Calculated properties

Calculations on the aqueous cleavage of the B-O bond of B(OH)2-OSi(OH)3 (a cluster model of borosilicate glass) by HF2⁻ (6 further explicit waters, etchant at 1 mol/L, associative path) with LC-ωPBE-D3(BJ)/SMD//B3LYP-D4 (remark: this method missed its lab check; in ωB97M-V/SMD it lies below a neighboring minimum, so is no barrier from that side) yield a Gibbs free energy of the second transition state (H transfer) relative to the separated reactants at 25 °C of 14.2 kJ/mol.
Calculations on the splitting of the silicon model compound SiH₂(SiH₃)-SiH₃ at the Si-Si bond by the F⁻ anion in water (6 additional explicit water molecules, 1 M etchant, associative mechanism) with LC-ωPBE-D3(BJ)/SMD//B3LYP-D4 (remark: this method missed its lab check; no saddle was found, so a constrained structure stands in for it) yield a Gibbs free energy of TS2 (Si–Si bond cleavage) relative to the separated reactants at 25 °C of 106.3 kJ/mol and a Gibbs free energy of TS3 (Si-O bond formation) relative to the separated reactants at 25 °C of 116.4 kJ/mol.
Calculations on HF₂⁻ attack on the Si-O bond of Si(OH)₂-O in the Si(OH)₂O(SiH₂O)₄ ring, a cluster model of SiO₂, in water (3 additional explicit water molecules, 1 M etchant, associative mechanism) with LC-ωPBE-D3(BJ)/SMD//B3LYP-D4 (remark: this method missed its lab check; no saddle was found, so a constrained structure stands in for it) yield a free-energy change from the separated reactants to the second transition state (Si–O bond scission accompanied by hydrogen transfer) at 25 °C of 45.7 kJ/mol.
Calculations on the aqueous cleavage of the Si-Si bond of Si(SiH3)(OH)2-SiH3 (a cluster model of silicon) by water (4 further explicit waters, in pure water, direct path with no adduct) with ωB97M-V/C-PCM//B3LYP-D4 (remark: this method missed its lab check; in ωB97M-V/SMD it lies below a neighboring minimum, so is no barrier from that side) yield a Gibbs free energy of the second transition state (H transfer) relative to the separated reactants at 25 °C of 77.5 kJ/mol.
Calculations on the aqueous cleavage of the Si-Sb bond of SiH2(OH)-SbH2 (a cluster model of antimony-doped silicon) by F⁻ with NH4⁺ (3 more waters included explicitly, 1 mol dm⁻³ etchant with its components already associated, proceeds associatively) with LC-ωPBE-D3(BJ)/SMD//B3LYP-D4 (remark: this method missed its lab check; in ωB97M-V/SMD it lies below a neighboring minimum, so is no barrier from that side) yield a ΔG_TS2 relative to the free reactants (Si-Sb breaking, T = 25 °C) of 28.1 kJ/mol.
Calculations on the aqueous cleavage of the Al-P bond of Al(OH)2(H2O)-PH2 (a cluster model of AlP) by OH⁻ (3 further explicit waters, etchant at 1 mol/L, hydrolysis) with DLPNO-CCSD(T)/CBS//B3LYP-D4 plus ωB97M-V/SMD solvation (remark: this method missed its lab check; in ωB97M-V/SMD it lies below a neighboring minimum, so is no barrier from that side; includes the metal's uptake of water; the metal may hold too few waters) yield a Gibbs free energy of the second transition state (H transfer) relative to the separated reactants at 25 °C of -60.1 kJ/mol.
Calculations on the aqueous cleavage of the Si-N bond of Si(CH2SiH3)(OH)2-NHSiH3 (a cluster model of SiCN) by H2PO4⁻ (3 further explicit waters, etchant at 1 mol/L, associative path) with r2SCAN-D4/SMD//B3LYP-D4 (remark: this method missed its lab check; in ωB97M-V/SMD it lies below a neighboring minimum, so is no barrier from that side) yield a ΔG_TS2 relative to the free reactants (Si-N breaking, T = 25 °C) of 4.7 kJ/mol.
With PBE0-D3(BJ)/SMD//B3LYP-D4, we obtain for the Ge–Si oxidation reaction between HO₂⁻ and the GeH(GeH₃)₂–SiH₃ molecular cluster model of SiGe in aqueous solution (microsolvated by 3 additional H2O, c(etchant) = 1 mol/L, oxidation in multiple steps) (remark: this method missed its lab check) a ΔG_TS2 relative to the free reactants (Ge-Si breaking, T = 25 °C) of 38.3 kJ/mol.
With ωB97M-V/SMD//B3LYP-D4, we obtain for the aqueous cleavage of the Si-Si bond of SiH(OH)-Si on an edge of a ten-atom cage cut from silicon and capped with H, as on a (100) face (a cluster model of silicon) by acid hydrolysis with H3O⁺ (3 additional explicit water molecules, 1 M etchant, direct pathway without adduct formation) (remark: this method missed its lab check; in ωB97M-V/SMD it lies below a neighboring minimum, so is no barrier from that side; probably too high, as the hydronium must stay beside the bond) a Gibbs free energy of TS2 (2 H transfers) relative to the separated reactants at 25 °C of 123.3 kJ/mol.
With PBE0-D3(BJ)/SMD//B3LYP-D4, we obtain for aqueous-phase rupture of the Ge–Si linkage in Ge(SiH₃)₂(OH)-SiH₃, a cluster mimicking SiGe, by OH⁻ in the presence of N(CH₃)₄⁺ (3 more waters included explicitly, 1 mol dm⁻³ etchant with its components already associated, proceeds associatively) (remark: this method missed its lab check; no saddle was found, so a constrained structure stands in for it) a ΔG_TS2 relative to the free reactants (Ge-Si breaking, T = 25 °C) of 85.5 kJ/mol.
Calculations on aqueous scission of the Si-Si bond in SiHF-Si by water, assisted by NH₃, on the edge of a 10-atom silicon cage terminated with H, a cluster model of Si (100) (3 additional explicit water molecules, 1 M etchant, associative mechanism) with PBE0-D3(BJ)/SMD//B3LYP-D4 (remark: this method missed its lab check; no saddle was found, so a constrained structure stands in for it) yield a Gibbs free energy of TS2 (Si–Si bond cleavage) relative to the separated reactants at 25 °C of 31.7 kJ/mol.
With ωB97M-V/SMD//B3LYP-D4, we obtain for the O-O-bond-conserving cleavage of the Si-N bond of Si(NHSiH₃)F₂-NHSiH₃ by anionic HO₂⁻ in water (cluster model of silicon nitride) (3 additional explicit water molecules, 1 M etchant, associative mechanism) (remark: this method missed its lab check; in ωB97M-V/SMD it lies below a neighboring minimum, so is no barrier from that side) a Gibbs free energy of the second transition state (H transfer) relative to the separated reactants at 25 °C of 2.1 kJ/mol.
Calculations on the aqueous Ge(OH)₃-OGe(OH)₃ + HF₂⁻ reaction (Ge–O cleavage, GeO₂ cluster model) (no additional explicit waters, 1 M etchant, associative pathway) with ωB97M-V/SMD//B3LYP-D4 (remark: this method missed its lab check; the vibrations don't confirm a saddle; with so few waters the separated reactants lie too high, so the etchant seems too reactive) yield a free-energy change from the separated reactants to the second transition state (Ge–O bond scission accompanied by hydrogen transfer) at 25 °C of 13.2 kJ/mol.
Calculations on the aqueous cleavage of the Sn-O bond of Sn(OH)3-OIn(OH)2(H2O) (a cluster model of an oxide of In, Ga, Zn or Sn, such as IGZO or ITO) by HCl (3 further explicit waters, etchant at 1 mol/L, its parts already together, a path on which the metal first binds the new group) with PBE0-D3(BJ)/SMD//B3LYP-D4 (remark: this method missed its lab check; includes the metal's uptake of water; the metal may hold too few waters; forms with a further bridge, which can be much lower, were left out) yield a ΔG_TS2 relative to the free reactants (Sn-O breaking, T = 25 °C) of -80.3 kJ/mol and a ΔG of the product complex vs. separated reactants (25 °C) of -98.4 kJ/mol.
Calculations on Si–O bond cleavage in Si(OSiH₃)₂(OH)-OH (SiO₂ cluster model) by HF with H₃PO₄ in aqueous solution (3 more waters included explicitly, 1 mol dm⁻³ etchant with its components already associated, proceeds associatively) with LC-ωPBE-D3(BJ)/SMD//B3LYP-D4 (remark: this method missed its lab check; in ωB97M-V/SMD it lies below a neighboring minimum, so is no barrier from that side) yield a Gibbs free energy of the second transition state (H transfer) relative to the separated reactants at 25 °C of 28.6 kJ/mol.
With LC-ωPBE-D3(BJ)/SMD//B3LYP-D4, we obtain for the aqueous SiH₂(GeH₃)-GeH₃ + NH₂O⁻ reaction (Si–Ge cleavage, SiGe cluster model) (3 additional explicit water molecules, 1 M etchant, associative mechanism) (remark: this method missed its lab check; no saddle was found, so a constrained structure stands in for it; in ωB97M-V/SMD it lies below a neighboring minimum, so is no barrier from that side) a ΔG_TS2 relative to the free reactants (Si-Ge breaking, T = 25 °C) of 31.3 kJ/mol.
Calculations on the aqueous cleavage of the Ge-Si bond of Ge(SiH3)(OH)2-SiH3 (a cluster model of SiGe) by water (2 further explicit waters, in pure water, direct path with no adduct) with r2SCAN-D4/SMD//B3LYP-D4 (remark: this method missed its lab check; in ωB97M-V/SMD it lies below a neighboring minimum, so is no barrier from that side) yield a Gibbs free energy of TS2 (2 H transfers) relative to the separated reactants at 25 °C of 137.6 kJ/mol.
With r2SCAN-D4/SMD//B3LYP-D4, we obtain for the aqueous cleavage of the Si-H bond of SiH(NH2)2-H (a cluster model of hydrogen-rich nitride or polysilazane) by water (associative reaction in pure water with 3 more waters included explicitly) (remark: this method missed its lab check; in ωB97M-V/SMD it lies below a neighboring minimum, so is no barrier from that side) a Gibbs free energy of TS2 (2 H transfers) relative to the separated reactants at 25 °C of 28.8 kJ/mol.
Calculations on Si-Br bond scission by HF in the halogen-etched Si model cluster Si(SiH₃)₃-Br in water (cluster-continuum, 1 added explicit waters, etchant at 1 M, addition–elimination via an adduct) with r2SCAN-D4/SMD//B3LYP-D4 (remark: this method missed its lab check; no saddle was found, so a constrained structure stands in for it; in ωB97M-V/SMD it lies below a neighboring minimum, so is no barrier from that side) yield a ΔG_TS2 relative to the free reactants (Si-Br breaking, T = 25 °C) of 32.8 kJ/mol.
Calculations on the aqueous cleavage of the Si-Si bond of SiH-Si at a corner of a ten-atom cage cut from silicon and capped with H, as on a (111) face (a cluster model of silicon) by NH2O⁻ (3 further explicit waters, etchant at 1 mol/L, associative path) with LC-ωPBE-D3(BJ)/SMD//B3LYP-D4 (remark: this method missed its lab check; no saddle was found, so a constrained structure stands in for it) yield a Gibbs free energy of TS2 (Si–Si bond cleavage) relative to the separated reactants at 25 °C of 68.6 kJ/mol.
With ωB97M-V/SMD//B3LYP-D4, we obtain for aqueous-phase B–N bond cleavage of B(NH₂)(OH)–NHB(NH₂)₂ by molecular HF (cluster model of boron nitride) (3 additional explicit water molecules, 1 M etchant, associative mechanism) (remark: this method missed its lab check; in ωB97M-V/SMD it lies below a neighboring minimum, so is no barrier from that side) a Gibbs free energy of the second transition state (H transfer) relative to the separated reactants at 25 °C of 10.1 kJ/mol and a ΔG(TS3, H transfer) vs. separated reactants at 25 °C of 9.6 kJ/mol.
Calculations on the H₃PO₄-promoted aqueous-phase hydrolysis of the Si-N linkage in the Si(OH)₃-NHSi(CH₃)₃ cluster representing SiCN (3 additional explicit water molecules, 1 M etchant, associative mechanism) with ωB97M-V/SMD//B3LYP-D4 (remark: this method missed its lab check; in ωB97M-V/SMD it lies below a neighboring minimum, so is no barrier from that side) yield a Gibbs free energy of the second transition state (H transfer) relative to the separated reactants at 25 °C of 16.3 kJ/mol.
With r2SCAN-D4/SMD//B3LYP-D4, we obtain for the aqueous-phase attack of the OH⁻ ion that cleaves the Si–N bond of SiF₃-N(SiH₃)₂ (a cluster representing silicon nitride) (6 additional explicit water molecules, 1 M etchant, associative mechanism) (remark: this method missed its lab check; in ωB97M-V/SMD it lies below a neighboring minimum, so is no barrier from that side) a free energy of the second transition state (formation of the Si–O bond) relative to the isolated reactants at 25 °C of -31.3 kJ/mol and a ΔG(isolated reactants → Si–N cleavage TS4) at 25 °C of -58.1 kJ/mol.
Calculations on HF-mediated In–N bond scission in the InN model cluster In(OH)₂(H₂O)-NHIn(OH)₂(H₂O) in water (3 additional explicit waters, etchant concentration 1 mol/L, via initial coordination of the entering group to the metal) with PBE0-D3(BJ)/SMD//B3LYP-D4 (remark: this method missed its lab check; includes the metal's uptake of water; the metal may hold too few waters; forms with a further bridge, which can be much lower, were left out) yield a free-energy change from the separated reactants to the second transition state (In–N bond scission accompanied by hydrogen transfer) at 25 °C of -0.1 kJ/mol and a ΔG of the product complex vs. separated reactants (25 °C) of -64.2 kJ/mol.